Calculated properties

Crystal, Space group, System, Method, Remark, Result
SrPdSb, -, "(11-20) film, about 9 Å thick (on the ordered crystal's own axes), with Bi for the outermost Sb", MS-PBEl, doubtful, mean density of states in a window of roughly ±0.2 eV centred on EF 0.659 states/eV per atom
Au3 Sb2, Ibam, "(010) surface plane, 11.3 Å film", LDA, -, mean density of states in a window of roughly ±0.2 eV centred on EF 0.475 states/eV per atom
Cu2 Pt3, P-3m1, "(10-10) surface plane, 7.0 Å film", GGA-PBEsol, -, mean density of states in a window of roughly ±0.2 eV centred on EF 1.082 states/eV per atom
Y3Au2Zn, P4/mmm, "(110) surface, 5.0 Å film", r²SCAN, -, mean density of states in a window of roughly ±0.2 eV centred on EF 1.038 states/eV per atom
Ba2Ag, Pnma, "(010) surface, 9.5 Å film", GGA-PBEsol, -, mean density of states in a window of roughly ±0.2 eV centred on EF 1.253 states/eV per atom
Al4 La1 Nb2, I4/mmm, "(100) surface plane, 10.5 Å film", GGA-PBEsol, -, mean density of states in a window of roughly ±0.2 eV centred on EF 0.716 states/eV per atom
Ag3 Al1, C2/m, "(100) surface plane, 8.0 Å film", LDA, "doubtful: the cells may differ in a second way, such as a distortion that only some of them made, so their differences needn't come from the stated change", mean density of states in a window of roughly ±0.2 eV centred on EF 0.341 states/eV per atom
Al4 Ru1 Sc5, P4/mmm, -, r²SCAN, -, mean density of states in a window of roughly ±0.2 eV centred on EF 0.367 states/eV per atom
Ti3Nb3GeSi2, P-62m, "(10-10) surface, 11.8 Å film", SG4, -, mean density of states in a window of roughly ±0.2 eV centred on EF 0.891 states/eV per atom
Al1 Si1 Sr1 Zn2, I4mm, "(100) surface plane, 8.5 Å film", HSE, -, mean density of states in a window of roughly ±0.2 eV centred on EF 0.341 states/eV per atom
C1 Se1 Ta2 Te1, P3m1, "isolated sheet, 1 layer", rev-vdW-DF2, -, mean density of states in a window of roughly ±0.2 eV centred on EF 0.190 states/eV per atom
Ge1 Sc1 Te1, P4/nmm, "(100) surface plane, 17.2 Å film", HSE, -, mean density of states in a window of roughly ±0.2 eV centred on EF 0.362 states/eV per atom
Sb1 Zn2 Zr1, I-4m2, -, r2SCAN-L, -, mean density of states in a window of roughly ±0.2 eV centred on EF 0.389 states/eV per atom; mean Fermi velocity ⟨vF⟩ 4.916 10⁵ m/s
Ba2ZnAl, R3m, "(11-20) surface, 6.7 Å film", BEEF-vdW, -, mean density of states in a window of roughly ±0.2 eV centred on EF 1.171 states/eV per atom
Au5 Ta1, C2/m, "(110) surface plane, 11.1 Å film", r2SCAN+D3(BJ)-ATM, -, mean density of states in a window of roughly ±0.2 eV centred on EF 0.449 states/eV per atom
Ag1 Au2 Zn1, P4/mmm, "(110) surface plane, 6.3 Å film", BEEF-vdW, doubtful, mean density of states in a window of roughly ±0.2 eV centred on EF 0.282 states/eV per atom
Mo2 Ni1 Ru3, P-6m2, "(11-20) surface plane, 5.4 Å film", GGA-PBEsol, -, mean density of states in a window of roughly ±0.2 eV centred on EF 1.426 states/eV per atom; maximum local spin moment 0.000 μ_B
Ag2 Al2 Ba1, I4/mmm, "(100) surface plane, 4.4 Å film", GGA-PBEsol, -, mean density of states in a window of roughly ±0.2 eV centred on EF 0.760 states/eV per atom
Cu3 Ni1, P4/mmm, "(110) surface plane, 7.1 Å film", HSE, -, mean density of states in a window of roughly ±0.2 eV centred on EF 0.326 states/eV per atom
calcium-intercalated graphite (CaC6), -, "(10-10) surface plane, 6.2 Å film", v2-sregTM, doubtful, mean density of states in a window of roughly ±0.2 eV centred on EF 0.253 states/eV per atom
Cu2 Ni1 Zn3, P4/mmm, "(101) surface plane, 10.4 Å film", LDA, -, mean density of states in a window of roughly ±0.2 eV centred on EF 0.362 states/eV per atom
Ga2 La1 Pd2 Sc1, P-3m1, "(10-10) surface plane, 11.5 Å film", mBEEF, doubtful, mean density of states in a window of roughly ±0.2 eV centred on EF 0.760 states/eV per atom
Bi1 Mg8, I4/mmm, "(100) surface plane, 9.7 Å film", LDA, -, mean density of states in a window of roughly ±0.2 eV centred on EF 0.449 states/eV per atom
Y5Bi4S, I4/m, -, SOGGA, -, mean density of states in a window of roughly ±0.2 eV centred on EF 0.255 states/eV per atom